DFT results

crystal  symmetry  case  functional  remark  result
diamond cubic elemental silicon  -  Ga–Se complex (Ga_Si–Se_Si), net spin 0 μB at charge +1 and 1 μB at charge 0  DFT-r2SCAN  depends on the cell's size; such values missed their lab check  emission linewidth at 0 K for electron capture by the +1 charge state 0.06 eV; emission linewidth at 0 K for hole capture by the 0 charge state 0.07 eV
4H-carborundum  -  Mg–Mg complex (Mg_Si–Mg_Si), on the hexagonal site of Si and the quasi-cubic site of Si, net spin 2 μB at charge 0 and 3 μB at charge -1, in a metastable form at charge -1  HISS  the spin is unsure; may be a broken-symmetry spin state; such values missed their lab check  emission linewidth at 0 K for electron capture by the 0 charge state 0.43 eV; emission linewidth at 0 K for hole capture by the -1 charge state 0.41 eV
monoclinic hafnium(IV) oxide  -  Ba–H complex (Ba_Hf–H_i), net spin 1 μB at charge 0 and 0 μB at charge -1, in a metastable form at charge -1  DD-r2SCAN  one charge is never the lowest (negative U); such values missed their lab check  emission linewidth at 0 K for electron capture by the 0 charge state 0.55 eV
beta-gallium sesquioxide  C2/m  Se on the O site, on the O site with 4 Ga neighbours at a mean 2.01 Å, net spin 1 μB at charge +5 and 0 μB at charge +4  DFT-HSE06  it has rearranged away from the named sites; one charge is never the lowest (negative U); an unsure charge correction; such values missed their lab check  emission linewidth at 0 K for electron capture by the +5 charge state 0.59 eV